Calculated properties

Q: What does r2SCAN give for W on B's site in zinc-blende BP (space group F-43m) (neutral, 1 unpaired electron) (remark: rough, as its electronic state depends on the k-points; the force constants are rough; sensitive to a small gap between the defect's levels)?
A: The W–P stretching force constant for the 4 nearest P neighbors is 19.6 eV/Å².